Computed values

According to GGA-PBEsol, La<sub>3</sub>O<sub>8</sub>Y (space group Cm, No. 8) (at the lattice parameters of YLu<sub>3</sub>O<sub>8</sub>) (remark: without LO-TO splitting) has a highest-frequency Γ mode without LO–TO splitting of 1080 cm⁻¹.
According to HSE, RbK2ScBr6 (space group R3) has a ΔE<sub>f</sub> of -1.97 eV per atom.